First-principles data

isolated Ga adatom on the 4H SiC(0001) surface in which each top Si atom carries a single H / HSE06//r²SCAN+rVV10 (remark: the same calculation in r2SCAN+rVV10 missed its lab check on barriers) / hopping diffusion barrier in the easiest direction: 0.013 eV
Si2Cl6 adsorbed on Co/Si-terminated CoSi(100) precovered with 13.7 Si per nm², 1.17 nm² cell / r²SCAN+rVV10//rev-vdW-DF2 (remark: the same calculation in rev-vdW-DF2 missed its lab check on clean surfaces; an adsorbed state may be short-lived; the slab's lower magnetic state isn't used; it binds differently on the clean surface) / change in adsorption energy from the clean surface (positive if weaker): 1.24 eV
outward H diffusion at the Mo/Si-terminated (110) facet of tetragonal MoSi₂, absorbed H (up to 2.15 Å deep) to adsorbed, each in its lowest-energy site, 1.9 atoms/nm² / rev-vdW-DF2 (remark: not checked against measurements) / overall barrier (without zero-point energy): 0.21 eV / zero-point correction to the barrier: -0.03 eV / rate prefactor (300 °C): 9.5e+12 s⁻¹
rhombohedral ZnInGaO₄ (R3m), In-site Na, RTA, T = 300 K, defect concentration 1×10²⁰ cm⁻³, charge state 0, ordered model / HSE06 (partly with r²SCAN force constants) + T-matrix and Boltzmann transport (remark: the same calculation in r2SCAN missed its lab check; the real, disordered material conducts heat much less well) / phonon frequency (below which 50% of the heat is carried): 1.3 THz / phonon mean free path (below which 50% of the heat is carried): 190 nm
CoSi₂(111) without adsorbates, its outer trilayer consisting of one Co plane between two Si planes, C atom (in C4CoO4; bonded to O and Co, and to Co and Si of the surface) of reacted Co2(CO)8 (split into 2 × C4CoO4 (on Co and Si)), surface coverage 0.91 nm⁻² / RPBE ΔSCF on r²SCAN+rVV10 geometries (remark: not checked against measurements; other products may be lower) / core-level C 1s binding-energy shift (relative to C bonded to O and Co in gaseous Co2(CO)8, a mean over 6 such atoms, after adding the adsorbate-free surface's work function): -2.95 eV
amorphous Ga-Zn mixed oxide with a molar Ga-to-Zn ratio of 1:2, O atom (bonded to 4 Zn at 1.91 to 2.00 Å), quenched sample no. 3, free of defects / r2SCAN meta-GGA (remark: such values missed their lab check; a learned potential made the glass) / quadrupole coupling C_Q of ¹⁷O: 1.53 MHz / field-gradient asymmetry η: 0.36
cubic Al (Fm3̄m), randomly distributed Sn_Al substitutional defects, N_defects/N_sites = 5.8/100 / DFT (PBEsol) / density: 3.18 g/cm³ / volume change from the perfect crystal with as many sites (uncertain by 0.5 points or more): 3.9 %
bixbyite Y₂O₃, O-site N, M_tot = 1 μ_B at q = 0, M_tot = 0 μ_B at q = -1 / r2SCAN meta-GGA (remark: such values missed their lab check) / relaxation energy (charge 0, from the geometry of charge -1): 0.96 eV / Huang Rhys factor (charge 0, from the geometry of charge -1): 23 / effective phonon energy (charge 0, along the 0/-1 configuration coordinate): 36 meV / relaxation energy (charge -1, from the geometry of charge 0): 1.01 eV / Huang Rhys factor (charge -1, from the geometry of charge 0): 23 / effective phonon energy (charge -1, along the 0/-1 configuration coordinate): 38 meV